{"compound": "rhombohedral Co4Pd(11-20) surface", "space_group": "R-3m", "system": "5.1 Å slab", "method": "DFT-r2SCAN", "work function [eV]": 4.47}
{"compound": "Hf3Zn2In", "system": "slab cut parallel to the (101) plane, ~12 Å thick ({301} of the parent tetragonal lattice), outermost Zn replaced by Cu", "method": "AM05", "work function [eV]": 3.70}
{"compound": "cubic Fe2Rh6B(111) surface", "space_group": "Fm-3m", "system": "8.9 Å slab", "method": "DFT-PBEsol", "work function [eV]": 5.21}
{"compound": "tetragonal Hf5NbRu4(110) surface", "space_group": "P4/mmm", "system": "9.1 Å slab", "method": "DFT-PBEsol", "work function [eV]": 4.35}
{"compound": "W5Mo4", "system": "slab cut parallel to the (100) plane, ~9 Å thick, outermost W replaced by Ru", "method": "DFT-HSE06", "work function [eV]": 3.92}
{"compound": "TaW2Mo", "system": "slab cut parallel to the (010) plane, slab thickness of about 11 Å, indexed in the ordered cell, Mo atoms nearest the surface replaced with Ti", "method": "DFT (LDA)", "work function [eV]": 4.91}
{"compound": "cubic MnAu2Ga(110) surface", "space_group": "Fm-3m", "system": "4.5 Å slab", "method": "DFT-r2SCAN", "work function [eV]": 4.48}
{"compound": "orthorhombic MgPd2(010) surface", "space_group": "Pnma", "system": "8.2 Å slab", "method": "HISS", "work function [eV]": 4.08}
{"compound": "cubic ReSeTe(001) surface", "space_group": "F-43m", "system": "15.3 Å slab", "method": "r²SCAN+rVV10", "work function [eV]": 4.73}
{"compound": "tetragonal IrCoGa2(110) surface", "space_group": "P4/mmm", "system": "4.2 Å slab", "method": "DFT-PBEsol", "work function [eV]": 4.89}
{"compound": "tetragonal Ti2MnIn(110) surface", "space_group": "P4/mmm", "system": "6.4 Å slab", "method": "HISS", "work function [eV]": 4.74}
{"compound": "tetragonal HfNb2Si2(100) surface", "space_group": "P4/mbm", "system": "10.2 Å slab", "method": "r²SCAN+SOC", "work function [eV]": 4.11}
{"compound": "rhombohedral CoPt3(10-10) surface", "space_group": "R-3m", "system": "7.8 Å slab", "method": "DFT-r2SCAN", "work function [eV]": 5.28}
{"compound": "Sr2Cu", "system": "slab cut parallel to the (110) plane, ~8 Å thick, outermost Cu replaced by Au", "method": "EV93", "work function [eV]": 2.26}
{"compound": "Pt2PdNi6", "space_group": "P42/mnm", "system": "(100) surface, 7.7 Å film", "method": "DFT-r2SCAN", "work function [eV]": 4.54}
{"compound": "tetragonal Y5GeTe4(001) surface", "space_group": "I4/m", "system": "12.0 Å slab", "method": "HSEsol", "work function [eV]": 3.01}
{"compound": "tetragonal MgLaRhGe2(100) surface", "space_group": "I-4m2", "system": "8.3 Å slab", "method": "DFT-HSE06", "work function [eV]": 3.29}
{"compound": "Ta5Ru", "system": "slab cut parallel to the (010) plane, t_film ≈ 14 Å, surface ∥ parent {110}_cubic", "method": "DFT-PBEsol", "work function [eV]": 4.80}
{"compound": "rhombohedral ZnSnO3 (zinc metastannate)", "space_group": "R3m", "system": "2D sheet, number of layers: 1", "method": "rev-vdW-DF2", "remark": "doubtful", "work function [eV]": 5.68}
{"compound": "MgZnBi", "space_group": "C2/m", "system": "sheet, 2 layers", "method": "rVV10", "work function [eV]": 4.13}
{"compound": "Ti3V2C5", "system": "slab cut parallel to the (010) plane, ~8 Å thick, outermost Ti replaced by Cr", "method": "BLYP", "remark": "doubtful", "work function [eV]": 3.95}
{"compound": "NbPd4", "space_group": "I4/m", "system": "(100) surface, 6.2 Å film", "method": "DFT (LDA)", "work function [eV]": 4.87}
{"compound": "trigonal Zr2SeTe3", "space_group": "P-3m1", "system": "2D sheet, layer count 3", "method": "MS-B86bl", "work function [eV]": 4.90}
{"compound": "tetragonal NiZnAl4(110) surface", "space_group": "I41/amd", "system": "10.2 Å slab", "method": "BEEF-vdW", "work function [eV]": 4.63}
{"compound": "monoclinic MoVSeTe3", "space_group": "C2/m", "system": "2D sheet, layer count 2", "method": "DFT (LDA)", "work function [eV]": 5.08}
{"compound": "rhombohedral MoPd2(10-11) surface", "space_group": "R-3m", "system": "11.9 Å slab", "method": "BLYP", "work function [eV]": 4.37}
{"compound": "orthorhombic ZrTiSi4(110) surface", "space_group": "Pmma", "system": "7.6 Å slab", "method": "DFT-PBEsol", "work function [eV]": 4.17}
{"compound": "Ba2AgCu", "space_group": "P21/m", "system": "(010) surface, 6.9 Å film", "method": "r²SCAN+rVV10", "work function [eV]": 2.51}
{"compound": "tetragonal ZrNi5Al4(110) surface", "space_group": "P4/mmm", "system": "6.1 Å slab", "method": "DFT-r2SCAN", "work function [eV]": 4.41}
{"compound": "rhombohedral Au6Zn8Ga(10-11) surface", "space_group": "R-3", "system": "11.9 Å slab", "method": "DFT-r2SCAN", "remark": "doubtful: the cells may differ in a second way, such as a distortion that only some of them made, so their differences needn't come from the stated change", "work function [eV]": 4.59}
{"compound": "Ir2CoAl", "system": "slab cut parallel to the (11-20) plane, ca. 8 Å thick", "method": "DFT (LDA)", "work function [eV]": 4.60}
{"compound": "orthorhombic MoAs2 (molybdenum diarsenide)", "space_group": "Cmc21", "system": "(010) surface plane, 11.7 Å slab", "method": "DFT-r2SCAN", "work function [eV]": 4.81}